DFT results

When Sc$_4$GeSe$_2$O in #10 is calculated with HSE, the ΔE$_f$ is -1.7 eV atom⁻¹.
When Mg$_2$BN$_2$I in #15 is calculated with GGA-PBEsol, the ΔE$_f$ is -1.0 eV atom⁻¹.
When SnGe$_2$C in #160 is calculated with HSE (remark: doubtful: it includes the strain energy of another functional's geometry), the ΔE$_f$ is 0.5 eV atom⁻¹.
We ran GAM on Ca$_2$RhAgGa in #44 and found that its ΔE$_f$ is -0.3 eV atom⁻¹.
When Ga$_3$P$_2$As in #44 is calculated with PET-MAD-S 1.6 (machine-learned potential), the ΔE$_f$ is -0.5 eV atom⁻¹.
When Mn2FeZn in F-43m is calculated with PET-OMat-S (machine-learned potential), the ΔE$_f$ is 0.1 eV atom⁻¹.
We ran GGA-PBEsol on Mg$_2$PtO$_4$ in #65 and found that its ΔE$_f$ is -1.9 eV atom⁻¹.
When LaYMn$_2$Rh$_2$P$_4$ in #21 is calculated with MACE-MPA-0 (machine-learned potential), the ΔE$_f$ is -1.0 eV atom⁻¹.
We ran TM on Cu2SnSTeSe in P21 (remark: doubtful: it includes the strain energy of another functional's geometry) and found that its ΔE$_f$ is -0.2 eV atom⁻¹.
When LaPdGaAl$_2$ in #44 is calculated with DFT-LDA (remark: doubtful: it includes the strain energy of another functional's geometry), the ΔE$_f$ is -0.7 eV atom⁻¹.
We ran DFT-LDA on ordered In$_{0.25}$Ga$_{0.75}$As$_{0.25}$Sb$_{0.75}$ in #8 and found that its ΔE$_f$ is 0.0 eV atom⁻¹.
When NaAgPtCl$_6$ in #149 is calculated with SevenNet-0 (machine-learned potential), the ΔE$_f$ is -0.8 eV atom⁻¹.
We ran SCAN+rVV10 on Ti$_2$Cr$_2$CN in #74 and found that its ΔE$_f$ is -0.9 eV atom⁻¹.
When ZrPdNiSi2 in I-4m2 is calculated with HSE, the ΔE$_f$ is -0.9 eV atom⁻¹.
We ran optB86b-vdW on Mo2CuNi in Pmm2 and found that its ΔE$_f$ is 0.1 eV atom⁻¹.
We ran OFR2 on WRh$_7$ in #225 and found that its ΔE$_f$ is -0.1 eV atom⁻¹.